We ran DFT-r2SCAN on CaRh6GeAs3 [P-6m2] and found that its states at the Fermi level per eV per atom of its element (Ca 3d) is 0.17, its states at the Fermi level per eV per atom of its element (Rh 4d) is 0.58, its states at the Fermi level per eV per atom of its element (Ge 4s) is 0.033, its states at the Fermi level per eV per atom of its element (Ge 4p) is 0.15, its states at the Fermi level per eV per atom of its element (As 4s) is 0.033 and its states at the Fermi level per eV per atom of its element (As 4p) is 0.25.

When FeTaHf [I4mm] is calculated with DFT-r2SCAN, the states at the Fermi level per eV per atom of its element (Hf 5d) is 0.61, the states at the Fermi level per eV per atom of its element (Ta 5d) is 0.64 and the states at the Fermi level per eV per atom of its element (Fe 3d) is 0.55.

We ran DFT-r2SCAN on Zn4CuNi15 [P4/mmm] and found that its states at the Fermi level per eV per atom of its element (Ni 3d) is 0.71, its states at the Fermi level per eV per atom of its element (Cu 3d) is 0.29 and its states at the Fermi level per eV per atom of its element (Zn 3d) is 0.023.

We ran DFT-r2SCAN on Ir2RhMg [Imm2] and found that its states at the Fermi level per eV per atom of its element (Rh 4d) is 0.47 and its states at the Fermi level per eV per atom of its element (Ir 5d) is 0.59.

We ran DFT-r2SCAN on FeTiSi [Pnma] and found that its states at the Fermi level per eV per atom of its element (Ti 3d) is 0.36, its states at the Fermi level per eV per atom of its element (Fe 3d) is 0.31 and its states at the Fermi level per eV per atom of its element (Si 3p) is 0.055.

When RuNiSb4 [P2/m] is calculated with DFT-r2SCAN, the states at the Fermi level per eV per atom of its element (Ni 3d) is 0.23, the states at the Fermi level per eV per atom of its element (Ru 4d) is 0.26, the states at the Fermi level per eV per atom of its element (Sb 5s) is 0.028 and the states at the Fermi level per eV per atom of its element (Sb 5p) is 0.15.

We ran DFT-r2SCAN on PtMgSr [P-62m] and found that its states at the Fermi level per eV per atom of its element (Sr 4d) is 0.34 and its states at the Fermi level per eV per atom of its element (Pt 5d) is 0.11.

We ran r2SCAN+rVV10 on rhombohedral Ir3Te8 and found that its states at the Fermi level per eV per atom of its element (Ir 5d) is 0.40, its states at the Fermi level per eV per atom of its element (Te 5s) is 0.030 and its states at the Fermi level per eV per atom of its element (Te 5p) is 0.22.

When Ga9Pd2Ca3 [Immm] is calculated with DFT-r2SCAN, the states at the Fermi level per eV per atom of its element (Ca 3d) is 0.25, the states at the Fermi level per eV per atom of its element (Pd 4d) is 0.22, the states at the Fermi level per eV per atom of its element (Ga 4s) is 0.028 and the states at the Fermi level per eV per atom of its element (Ga 4p) is 0.24.

When Cr4CuAgSe8 [F-43m] is calculated with DFT-r2SCAN, the states at the Fermi level per eV per atom of its element (Ag 4d) is 0.22, the states at the Fermi level per eV per atom of its element (Cu 3d) is 0.39, the states at the Fermi level per eV per atom of its element (Cr 3d) is 0.23 and the states at the Fermi level per eV per atom of its element (Se 4p) is 0.43.

When FeW2V5 [I4/mmm] is calculated with DFT-r2SCAN, the states at the Fermi level per eV per atom of its element (V 3d) is 0.70, the states at the Fermi level per eV per atom of its element (W 5d) is 0.42 and the states at the Fermi level per eV per atom of its element (Fe 3d) is 0.37.

We ran DFT-r2SCAN on Zr2Ni9Zn [P4/mmm] and found that its states at the Fermi level per eV per atom of its element (Zr 4d) is 0.22, its states at the Fermi level per eV per atom of its element (Ni 3d) is 0.40 and its states at the Fermi level per eV per atom of its element (Zn 3d) is 0.014.

When Zn2Pt3Y [P6/mmm] is calculated with DFT-r2SCAN, the states at the Fermi level per eV per atom of its element (Y 4d) is 0.76, the states at the Fermi level per eV per atom of its element (Pt 5d) is 0.23 and the states at the Fermi level per eV per atom of its element (Zn 3d) is 0.018.

When Y2ScAg2 [P4/mbm] is calculated with DFT-r2SCAN, the states at the Fermi level per eV per atom of its element (Y 4d) is 1.15, the states at the Fermi level per eV per atom of its element (Sc 3d) is 1.33 and the states at the Fermi level per eV per atom of its element (Ag 4d) is 0.042.

We ran DFT-r2SCAN on AuRhCa2 [P4/mmm] and found that its states at the Fermi level per eV per atom of its element (Ca 3d) is 0.13, its states at the Fermi level per eV per atom of its element (Rh 4d) is 0.32 and its states at the Fermi level per eV per atom of its element (Au 5d) is 0.027.

When BiCa4AsN [Cmcm] is calculated with r2SCAN+rVV10, the states at the Fermi level per eV per atom of its element (Ca 3d) is 0.15, the states at the Fermi level per eV per atom of its element (Bi 6s) is 0.005, the states at the Fermi level per eV per atom of its element (Bi 6p) is 0.96, the states at the Fermi level per eV per atom of its element (As 4s) is 0.004, the states at the Fermi level per eV per atom of its element (As 4p) is 0.79 and the states at the Fermi level per eV per atom of its element (N 2p) is 0.57.

We ran DFT-r2SCAN on Zr4Co2Al5 [P2/m] and found that its states at the Fermi level per eV per atom of its element (Zr 4d) is 0.57, its states at the Fermi level per eV per atom of its element (Co 3d) is 0.37 and its states at the Fermi level per eV per atom of its element (Al 3p) is 0.28.

We ran DFT-r2SCAN on Mg2FePt9 [P4/mmm] and found that its states at the Fermi level per eV per atom of its element (Fe 3d) is 0.38 and its states at the Fermi level per eV per atom of its element (Pt 5d) is 0.83.

When ScFeB4 [Pbam] is calculated with DFT-r2SCAN, the states at the Fermi level per eV per atom of its element (Sc 3d) is 0.24, the states at the Fermi level per eV per atom of its element (Fe 3d) is 0.86 and the states at the Fermi level per eV per atom of its element (B 2p) is 0.087.

When Cu2Pt7Y3 [R-3m] is calculated with DFT-r2SCAN, the states at the Fermi level per eV per atom of its element (Y 4d) is 0.53, the states at the Fermi level per eV per atom of its element (Pt 5d) is 0.47 and the states at the Fermi level per eV per atom of its element (Cu 3d) is 0.19.

We ran DFT-r2SCAN on Sn3Fe2 [P-4c2] and found that its states at the Fermi level per eV per atom of its element (Fe 3d) is 0.16, its states at the Fermi level per eV per atom of its element (Sn 5s) is 0.007 and its states at the Fermi level per eV per atom of its element (Sn 5p) is 0.029.

We ran DFT-r2SCAN on barium iridate (BaIrO3) [Cmcm] and found that its states at the Fermi level per eV per atom of its element (Ba 5d) is 0.019, its states at the Fermi level per eV per atom of its element (Ir 5d) is 0.88 and its states at the Fermi level per eV per atom of its element (O 2p) is 0.20.

When Sc10Sn3Bi3 [P-62m] is calculated with DFT-r2SCAN, the states at the Fermi level per eV per atom of its element (Sc 3d) is 0.85, the states at the Fermi level per eV per atom of its element (Sn 5s) is 0.004, the states at the Fermi level per eV per atom of its element (Sn 5p) is 0.051, the states at the Fermi level per eV per atom of its element (Bi 6s) is 0.004 and the states at the Fermi level per eV per atom of its element (Bi 6p) is 0.039.

We ran DFT-r2SCAN on dimanganese phosphide (Mn2P) [P4/nmm] and found that its states at the Fermi level per eV per atom of its element (Mn 3d) is 0.55 and its states at the Fermi level per eV per atom of its element (P 3p) is 0.15.